We ran SCAN+rVV10 on orthorhombic Br2CuLi4N [Immm, no. 71] and found that its E_f is -1.15 eV atom⁻¹. We ran vdW-DF-cx on trigonal Sc2O (scandium oxide) [P-3m1, no. 164] and found that its lowest q = 0 optical phonon frequency ν_opt (minus sign if imaginary) is 188.6 cm-1. We ran MACE-MPA-0 (machine-learned potential) on hexagonal iridium monoboride (IrB) [P-6m2, no. 187] and found that its ΔE relative to P4/nmm is -17.54 meV per atom. When ZrNb2AlC2 [P63/mmc] is calculated with r2SCAN, the ρab (phonon-limited, 300 K) is 14.20 μΩ·cm, the phonon contribution to the c-axis resistivity at 300 K is 66.82 μΩ·cm, the electron-phonon coupling parameter is 0.275 and the electron mean free path λ (300 K) is 10.49 nm. We ran r2SCAN on tetragonal ordered CaS0.75Se0.25 [P4/mmm, no. 123] (at a pressure of 0.5 GPa) (remark: without LO-TO splitting) and found that its maximum zone-center phonon frequency (no LO-TO splitting) is 288 cm-1. When monoclinic Mg3STe2 [Cc, no. 9] (biaxially strained by +1.5% in the (001) plane) is calculated with PBEsol, the lowest q = 0 optical phonon frequency ν_opt (minus sign if imaginary) is 43.72 cm-1, the direction-averaged optical dielectric constant is 5.309 and the n_avg (long-wavelength limit, mean over directions) is 2.304. When triclinic Br5ClInSr2Tl [P1, no. 1] is calculated with MACE-MPA-0 (machine-learned potential), the volume per atom is 39.5 Å3/atom. When orthorhombic AlAs3In3N [Pmm2, no. 25] (at a pressure of 2 GPa) is calculated with HSE06 (remark: doubtful), the calculated band gap Eg is 0.25 eV. When tetragonal ordered Rb0.5Li0.5Br [P4/nmm, no. 129] is calculated with HSE06+BSE, the refractive index n at 589 nm with electron-hole interaction is 1.863. When tetragonal AgNiSn intermetallic [P4_2/mmc, no. 131] is calculated with r2SCAN, the theoretical density is 8.705 g/cm³, the mean nearest-neighbor separation is 2.608 Å, the a is 4.362 Å, the length of lattice vector c is 5.719 Å and the average Ag-site bond length (10 nearest neighbors) is 2.849 Å. When rhombohedral TiNb3C3 (titanium niobium carbide) [R3m, no. 160] is calculated with PBEsol, the lowest q = 0 optical phonon frequency ν_opt (minus sign if imaginary) is 76.69 cm-1. When tetragonal SrCu2O2 (strontium copper oxide) [I4_1/amd, no. 141] (uniaxial strain ∥ [001]: -2%) is calculated with PBEsol+D3, the volume per atom is 13.8 Å3/atom. When PbCaO2 [Pnma] (at 8 GPa) is calculated with r2SCAN, the a is 5.679 Å, the lattice constant b is 3.617 Å, the length of lattice vector c is 12.06 Å, the theoretical density is 7.491 g/cm³, the mean nearest-neighbor separation is 2.232 Å and the average Ca-site bond length (5 nearest neighbors) is 2.271 Å. When tetragonal BiCa2Rb2Sb [P4mm, no. 99] is calculated with SevenNet-0 (machine-learned potential) (remark: doubtful: it relaxed to a cell whose proportions differ from the given one's by over 8%), the isotropic shear modulus μ (Hill approximation) is 7.67 GPa, the VRH-averaged elastic modulus E is 19.96 GPa, the elastic modulus C11 is 26.99 GPa, the elastic modulus C12 is 15.75 GPa, the elastic modulus C13 is 11.04 GPa and the elastic modulus C33 is 22.98 GPa. When rhombohedral rubidium hydrogen sulfide (RbHS) [R3m, no. 160] (at a pressure of 3 GPa) is calculated with r2SCAN+D3(BJ), the calculated Eg (direct) is 3.963 eV. When In2AlGaP2Sb2 [Cm] (-1.6% biaxial strain in the (010) plane) is calculated with TPSSh, the calculated band gap Eg is 1.18 eV. We ran SCAN+rVV10 on rhombohedral Ge3S5Se [R3, no. 146] and found that its electron band mass is 0.35 m₀. We ran HSE06 on tetragonal BrCdCl2Rb [P4/mmm, no. 123] and found that its calculated band gap Eg is 2.62 eV. We ran revPBE0 on AlSCl [P3m1] (+1.5% uniaxial strain along [1-100], other dimensions held) and found that its calculated band gap Eg is 5.68 eV. When monoclinic MgCdVO4 (magnesium cadmium vanadium oxide) [Cm, no. 8] is calculated with PBEsol+SOC, the largest atomic spin magnetic moment is 0.995 μ_B and the magnitude of the largest atomic orbital magnetic moment is 0.036 μ_B. We ran r2SCAN+SOC on orthorhombic Cu2In4PSbTe4 [C222, no. 21] and found that its E_f is -0.33 eV atom⁻¹. When NaCaAt3 [P63/mmc] (at 1 GPa) is calculated with PBEsol, the calculated Eg (direct) is 1.448 eV. We ran PBE0 on alpha-germanium monotelluride (at a pressure of 1.5 GPa) and found that its calculated band gap Eg is 1.27 eV. Measurements on GeTe (R3m) at ambient pressure find an optical gap of 0.5 eV. We ran HSE06 on tetragonal ordered Mg0.5Cd0.5PtIn [P-4m2, no. 115] (biaxially strained by +1% in the (001) plane) and found that its calculated band gap Eg is 0.00 eV.